Calculated properties

When the (010) surface of TaNbGe4 in C2/m (10.1 Å film) is calculated with GGA-PBEsol, the near-Fermi-level density of states (DOS, window half-width ≈ 0.2 eV) is 0.561 states/eV per atom. We ran HSE on Y4CuZn2Ga in R-3m, No. 166 and found that its near-Fermi-level density of states (DOS, window half-width ≈ 0.2 eV) is 0.630 states/eV per atom. We ran GGA-PBEsol on WNi8 (001) in I4/mmm, No. 139 (3.5 Å film) and found that its near-Fermi-level density of states (DOS, window half-width ≈ 0.2 eV) is 1.626 states/eV per atom. When the (010) surface of Y6BiSe5 in C2/m (18.4 Å film) is calculated with HISS, the near-Fermi-level density of states (DOS, window half-width ≈ 0.2 eV) is 0.357 states/eV per atom. We ran r²SCAN on TaPt5 (100) in C2/m, No. 12 (12.6 Å film) and found that its near-Fermi-level density of states (DOS, window half-width ≈ 0.2 eV) is 0.786 states/eV per atom. When Ti2IrSi2 (100) in P4/mbm, No. 127 (12.2 Å film) is calculated with DFT-LDA, the near-Fermi-level density of states (DOS, window half-width ≈ 0.2 eV) is 0.561 states/eV per atom. When Y3PtPd2Sn3 (10-10) in P-62m, No. 189 (19.3 Å film) is calculated with HSE, the near-Fermi-level density of states (DOS, window half-width ≈ 0.2 eV) is 0.383 states/eV per atom. When a (0001)-oriented slab of Ag3Sn (about 7 Å thick, with In for the outermost Sn) is calculated with LDA (VWN) (remark: doubtful), the near-Fermi-level density of states (DOS, window half-width ≈ 0.2 eV) is 0.514 states/eV per atom. When Ta2Nb5 (0001) in R-3m, No. 166 (13.3 Å film) is calculated with vdW-DF-C09, the near-Fermi-level density of states (DOS, window half-width ≈ 0.2 eV) is 1.232 states/eV per atom. We ran GGA-PBEsol on Zr2Sn (101) in I4/mmm, No. 139 (13.8 Å film) and found that its near-Fermi-level density of states (DOS, window half-width ≈ 0.2 eV) is 0.957 states/eV per atom. We ran HSE on ScPtAgIn (110) in F-43m, No. 216 (11.6 Å film) (remark: doubtful) and found that its near-Fermi-level density of states (DOS, window half-width ≈ 0.2 eV) is 0.371 states/eV per atom. When the (0001) surface of IrRh3Cu3 in P63/m (4.3 Å film) is calculated with vdW-DF3-opt2, the near-Fermi-level density of states (DOS, window half-width ≈ 0.2 eV) is 1.387 states/eV per atom. We ran HSE on Ni2CuAl2 (11-20) in R3m, No. 160 (8.0 Å film) and found that its near-Fermi-level density of states (DOS, window half-width ≈ 0.2 eV) is 0.343 states/eV per atom. When ScHf2Zr4 (0001) in R-3m, No. 166 (17.9 Å film) is calculated with r²SCAN, the near-Fermi-level density of states (DOS, window half-width ≈ 0.2 eV) is 1.088 states/eV per atom. We ran N12 on L21 TiNi2Sn and found that its near-Fermi-level density of states (DOS, window half-width ≈ 0.2 eV) is 0.654 states/eV per atom and its Fermi velocity averaged over the Fermi surface is 3.008 10⁵ m/s. When Co5Pd2 in C2/m, No. 12 is calculated with r²SCAN-L, the near-Fermi-level density of states (DOS, window half-width ≈ 0.2 eV) is 1.024 states/eV per atom, the near-E_F spin polarization is -73.16 % and the largest single-site spin moment (m_max) is 1.889 Bohr magnetons.